Simulation summary

ωB97X-D3(BJ) gives the entrance-channel complex of the gas-phase SnCl$_{2}$ + SiH$_{3}$ → SnCl + SiH$_{3}$Cl abstraction (multiplicity = 2) a ΔS with respect to the free reactants at 298 K and 1 bar of -138.6 J/(mol K), a length of the additional Sn-Si bond between the two reactants of 2.58 angstrom, a Sn–Si Mayer BO (additional inter-reactant bond) of 0.85, a net charge of the first reactant fragment from Hirshfeld population analysis of -0.08 e and a total spin population on the atoms of the first reactant of 0.77.